First-principles data

[HSE] rhombohedral LaAlO3 (R-3c), Ca on La's site next to F on O's site: μ_spin(q = +1) = 1 μB, μ_spin(q = 0) = 0 μB
[r2SCAN+rVV10 with HSE06 band edges] ordered InAs0.75P0.25 (#25), Cr at the In position, 1b (0 0.5 0.02), allowed μi giving the lowest defect E_form: formation energy with the Fermi level at midgap = 1.84 eV
[r2SCAN with HSE06 band edges] Tm4O7BCl (#14), Mg at the Tm position, site multiplicity 4, Wyckoff letter e, coordinates 0.32 0.61 0.78 (remark: further charges may be stable): no-phonon line energy for electron trapping by the defect in charge state 0 = 5.02 eV, lattice relaxation energy for electron capture by the 0 charge state = 1.58 eV, mean energy of the phonons coupled to electron capture by a center of charge 0 = 55 meV, lower-bound Huang-Rhys factor for capture of an electron by the defect with charge 0 = 28.7, classical electron capture barrier for charge state 0 = 1.88 eV, emission peak energy for radiative electron capture in charge state 0 = 3.44 eV
[HSE] ordered Hf0.5Zr0.5O2 (#2), native Hf interstitial (remark: further charges may be stable): ε(1+/0) − Ev = 4.64 eV, Ec − ε(1+/0) = 0.79 eV